Calculated properties

According to ωB97M-V//r²SCAN+rVV10, the reaction Si-H* + Mo(NtBu)2(NMe2)2 → Si-Mo(NtBu)2(NMe2)* + HNMe2 (Mo(NtBu)2(NMe2)2 = bis(tert-butylimido)bis(dimethylamido)molybdenum) on dimerized Si(100)-(2×1) surface saturated with one H atom per dimer atom (lateral cell area: 2.36 nm²) (remark: r2SCAN+rVV10 missed its lab check on barriers; a higher saddle may lie on the way) has an activation barrier (from the adsorbed state) of 0.82 eV and a transition-state energy (relative to the separated reactants) of -0.02 eV.
According to transition-state theory on HSE06-D3(BJ)//r²SCAN+rVV10, the reaction HfCl4 → HfCl3* + Cl* (opening one of the surface's Si-O bonds) on dried amorphous SiO2, with strained, exposed Si and 1.4 free OH per nm² (1.45 nm² cell, gas at 10 Pa) (remark: r2SCAN+rVV10 missed its lab check on sticking probabilities; a higher saddle may lie on the way; one patch of a glass that a learned potential made; the slab has a lower form) has a Arrhenius activation energy of the reaction from the adsorbed state (250 °C) of 0.25 eV, a log10 of the rate constant of the reaction from the adsorbed state in s⁻¹ (250 °C) of 10.4, a log10 of the reverse rate constant in s⁻¹ (250 °C) of -8.0 and a log10 of the reaction probability per collision (250 °C) of 0.0.
According to rev-vdW-DF2//r²SCAN+rVV10, tris(tert-butoxy)(hydroxy)silane adsorbed on a full inhibitor layer of butanethiol (bound by BuSH → C4H9S* + ½ H2; 5.7 per nm²) on clean Ru(0001) (lateral cell area: 1.57 nm²) (remark: not checked against measurements) has a molecular adsorption energy (negative if bound) of -0.63 eV.
According to optB88-vdW//r²SCAN+rVV10, the reaction MoCl5 → MoCl4* + Cl* at a full inhibitor layer of 3-hexyne (bound by hexyne + H* → C6H11*; 2.8 per nm²), less one molecule per cell, on wurtzite CoO(0001) with 5.7 bridging OH per nm² (a model of native cobalt oxide) (lateral cell area: 1.40 nm²) (remark: not checked against measurements; a surface atom is drawn up, over an unknown barrier; this method nearly closes the oxide's gap) has a reaction energy (from the separated reactants to the adsorbed products) of -3.19 eV.
At the transition-state theory on HSE06-D3(BJ)//r²SCAN+rVV10 level, the reaction [C6H6N]* + HfCl4 → Cl* + [C6H6N]HfCl3 at a full inhibitor layer of aniline (bound by aniline + OH* → C6H6N* + H2O; 4.6 per nm²), less one molecule per cell, on hydroxylated (-111) surface of monoclinic HfO2 with terminal and bridging OH coverages of 2.3 and 2.3 nm⁻², respectively (1.31 nm² supercell, gas pressure 10 Pa) (remark: not checked against measurements; with estimated vibrations) shows a Arrhenius activation energy of desorption of the gaseous product (250 °C) of 1.35 eV and a log10 of the rate constant of desorption of the gaseous product in s⁻¹ (250 °C) of 6.9.
At the transition-state theory on optB88-vdW//r²SCAN+rVV10 level, the reaction Ru(chd)(CO)3 → Ru(chd)(CO)2* + CO* (Ru(chd)(CO)3 = tricarbonyl(1,3-cyclohexadiene)ruthenium) at a full inhibitor layer of pyridine (bound by pyridine → C5H4N* + ½ H2; 4.7 per nm²), less one molecule per cell, on clean Cu(111) (1.48 nm² supercell, gas pressure 10 Pa) (remark: not checked against measurements; an unconfirmed saddle; the inhibitors move aside, over an unknown barrier; the product can fall back, so it assumes a further step that takes 1 s; with estimated vibrations) shows a log10 of the net rate per site in s⁻¹, ignoring competing reactions (150 °C) of -27.4, a log10 of the net rate per site in s⁻¹, ignoring competing reactions (250 °C) of -24.9 and a log10 of the net rate per site in s⁻¹, ignoring competing reactions (350 °C) of -23.2.
According to transition-state theory on r²SCAN+rVV10, the reaction [C4H9S]* + Ru(tmm)(CO)3 → [C4H9S]Ru(tmm)(CO)2* + CO (Ru(tmm)(CO)3 = tricarbonyl(trimethylenemethane)ruthenium) at a full inhibitor layer of butanethiol (bound by BuSH + OH* → C4H9S* + H2O; 4.1 per nm²), less one molecule per cell, on amorphous MoO3 slab with a surface OH density of 4.1 per nm², modeling the native oxide on molybdenum (1.46 nm² supercell, gas pressure 10 Pa) (remark: not checked against measurements; from a constrained structure, not a true saddle; one patch of a glass that a learned potential made; with estimated vibrations) has a log10 of the net rate per site in s⁻¹, ignoring competing reactions (150 °C) of -15.3, a log10 of the net rate per site in s⁻¹, ignoring competing reactions (250 °C) of -12.5 and a log10 of the net rate per site in s⁻¹, ignoring competing reactions (350 °C) of -10.6.
At the r²SCAN+rVV10 level, bis(ethylcyclopentadienyl)ruthenium adsorbed on a full inhibitor layer of octylphosphonic acid (bound by OctPO3H2 + NH2* → PC8H18O3* + NH3; 4.3 per nm²), less one molecule per cell, on amorphous Si3N4 with 4.3×10¹⁴ cm⁻² NH2 and 4.3×10¹⁴ cm⁻² NH (lateral cell area: 1.16 nm²) (remark: not checked against measurements; one patch of a glass that a learned potential made; the reference layer relaxed to a lower form; the slab has a lower form) shows a molecular adsorption energy (negative if bound) of -0.60 eV.
At the transition-state theory on optB88-vdW//r²SCAN+rVV10 level, dicobalt hexacarbonyl tert-butylacetylene adsorbed on a full inhibitor layer of aniline (bound by aniline → C6H6N* + ½ H2; 4.5 per nm²), less one molecule per cell, on pristine TiN(100) (1.78 nm² supercell, gas pressure 10 Pa) (remark: not checked against measurements; with estimated vibrations) shows a log10 of the equilibrium fractional coverage by the intact molecule, ignoring reactions (250 °C) of -5.5.
According to transition-state theory on optB88-vdW//r²SCAN+rVV10, the reaction [C6H5N]H* + MoO2(acac)2 → [C6H5N]MoO2(acac)* + Hacac (MoO2(acac)2 = bis(acetylacetonato)dioxomolybdenum) at a full inhibitor layer of aniline (bound by aniline + OH* → C6H6N* + H2O; 4.5 per nm²), less one molecule per cell, on amorphous Al2O3 with 7.2 OH per nm² (1.11 nm² cell, gas at 10 Pa) (remark: not checked against measurements; one patch of a glass that a learned potential made; the slab has a lower form; with estimated vibrations) has a log10 of the reverse rate constant in s⁻¹ (250 °C) of -0.2, a log10 of the rate constant of desorption of the gaseous product in s⁻¹ (250 °C) of 12.6 and a log10 of the reaction probability per collision (250 °C) of -12.8.
According to rev-vdW-DF2//r²SCAN+rVV10, the reaction HfCp2Me2 → Hf(C5H5)2Me* + Me* (HfCp2Me2 = bis(cyclopentadienyl)dimethylhafnium) on clean Mo(110) (lateral cell area: 1.12 nm²) (remark: r2SCAN+rVV10 missed its lab check on barriers; a higher saddle may lie on the way; a lower path may exist; other bonds change too) has a transition-state energy (relative to the separated reactants) of -1.86 eV and a largest barrier from a minimum on the path itself of 0.17 eV.
According to transition-state theory on optB88-vdW//r²SCAN+rVV10, the reaction Ru(tmm)(CO)3 → C7H5O3Ru* + H* (by C-H scission; Ru(tmm)(CO)3 = tricarbonyl(trimethylenemethane)ruthenium) at a full inhibitor layer of pyridine (bound by pyridine → C5H4N* + ½ H2; 4.7 per nm²), less one molecule per cell, on clean W(110) (1.48 nm² supercell, gas pressure 10 Pa) (remark: not checked against measurements; the inhibitors move aside, over an unknown barrier; the top may be a constrained point on the way into the layer; with estimated vibrations) has a Arrhenius activation energy of the reaction from the adsorbed state (250 °C) of 0.47 eV, a log10 of the rate constant of the reaction from the adsorbed state in s⁻¹ (250 °C) of 5.8, a log10 of the reverse rate constant in s⁻¹ (250 °C) of 4.9 and a log10 of the reaction probability per collision (250 °C) of -5.6.